1. LaRuFeP2 [I-4m2], (100) surface, 7.8 Å film: hybrid DFT (HSE06) computed energy gap 0.0 eV
2. L12 TiPd₃, Ti-site W (WTi), 1-in-8 replacement: DFT (PBEsol) DOS within ~0.4 eV of EF 1.044 states/eV per atom
3. Zr₃TiN₄ [#139], N-site C (CN) (next to 1 Ti and 5 Zr), 1-in-16 replacement: hybrid DFT (HSE06) DOS within ~0.4 eV of EF 0.298 states/eV per atom
4. HfZrTi2Al3 [Amm2]: DFT (PBEsol) volume per atom 17 Å^3/atom
5. Mg₃La₄Sc, (110) surface slab, ~11 Å thick, outermost La replaced by Y: SOGGA E_vac − EF 3.3 eV
6. cubic TiS2 [Fd-3m], Lu substituting for Ti, 1 in 16: DFT (PBEsol) substitution energy -0.1 eV
7. Ca3LaSn12 [P4/mmm], neutral Sn-on-Ca antisite (site 2 of 2), 32-atom cell: vdW-DF2 DOS within ~0.4 eV of EF 0.478 states/eV per atom
8. Bi₂AsSe [#166], neutral As-on-Bi antisite defect (AsBi), 28-atom supercell: BLYP DOS within ~0.4 eV of EF 0.486 states/eV per atom
9. Nb₆Mn₅Ru [#71]: DFT (PBEsol) (remark: without LO-TO splitting) highest optical phonon frequency at Γ 267 cm^-1
10. Ta₂MoN₃ [#26], neutral N vacancy (VN) (next to 5 Ta), supercell size: 24 atoms, reference: pure elements: DFT (r2SCAN) formation energy E_f 3.4 eV
11. GdNiP [P63/mmc], Sb substituting for P, 1 in 12: DFT (PBEsol) DOS within ~0.4 eV of EF 0.490 states/eV per atom, spin polarisation in the vicinity of the Fermi level 8.82 %, cell spin magnetic moment 85.87 μB, maximum spin magnetic moment on a single atom 7.017 μB
12. LaZn₂GaGe [#44]: SevenNet-l3i5 (machine-learned potential) ΔEf -0.5 eV per atom